* amorphous SiO2 with 4.1×10¹⁴ OH/cm², reaction O-H* + AlCl3 → O-AlCl2* + HCl at a full inhibitor layer of (dimethylamino)trimethylsilane (bound by SiMe3(NMe2) + H* → SiC3H9* + C2H7N; 2.8 per nm²), less one molecule per cell,, 1.45 nm² cell: r2SCAN+rVV10 (remark: not checked against measurements; one patch of a glass that a learned potential made; the slab has a lower form) transition-state energy (relative to the separated reactants) -0.87 eV, activation barrier (from the adsorbed state) 0.63 eV, shift of the transition-state energy by the inhibitor (inhibited less uninhibited surface, each at its best site) 0.33 eV, reaction energy (from the separated reactants to the adsorbed products) -1.35 eV, reaction energy (from the separated reactants to the separated products) -0.97 eV